First-principles data

Cd3Be11Te14 (P-4m2, No. 115) was studied in HSE06, where its calculated energy band gap equals 2.30 eV.
Within r2SCAN+rVV10, a (010)-oriented silver orthothiophosphate surface (Cm, No. 8) is found to have an E_surf of 0.50 J/m^2.
Within r2SCAN+rVV10, a (114)-oriented GaSn2Br5 surface (I4/mcm, No. 140) is found to have an E_surf of 0.20 J/m^2.
Within PBEsol, Nb6InSn (Pm-3) is found to have an atomic volume of 18.2 Å^3/atom.
MgBe3SiN4 (P42/m, No. 84) was studied in HSE06, where its ΔEf equals -1.06 eV per atom.
Ca6GeO8 (Fm-3m, No. 225) was studied in HSE06, where its calculated energy band gap equals 4.37 eV.
Within Boltzmann equation in r2SCAN+rVV10, Cu3TiTe3I (R3m, No. 160) (temperature: 300) is found to have a κl,avg (300 K, phonon BTE, r2SCAN) of 3.26 W m-1 K-1, a worst-direction phonon thermal conductivity kph at 300 K (Boltzmann transport, r2SCAN) of 3.03 W m-1 K-1, a κL anisotropy (max/min) at 300 K from the r²SCAN phonon BTE of 1.23, an average phonon broadening relative to mode frequency at 300 K from the BTE with the r2SCAN functional of 1.85 % and a proportion of κL due to wave-like phonon tunnelling at 300 K (Boltzmann equation, r2SCAN) of 1.52 %.
Within r2SCAN+U, Cu2PdO3 (C2/c, No. 15) (temperature: 300) (remark: without scattering by spins) is found to have a largest principal value of the r2SCAN+U BTE lattice thermal conductivity tensor at 300 K of 61.23 W m-1 K-1, an average κL at 300 K without isotope scattering (r2SCAN+U, phonon BTE) of 57.68 W m-1 K-1, a κL along a at 300 K (BTE, r2SCAN+U) of 59.62 W m-1 K-1, a lattice contribution to the thermal conductivity along b at 300 K (Peierls–Boltzmann equation, r2SCAN with a Hubbard U correction) of 55.64 W m-1 K-1 and a phonon thermal conductivity in the c direction at 300 K from the BTE with r2SCAN+U force constants of 58.07 W m-1 K-1.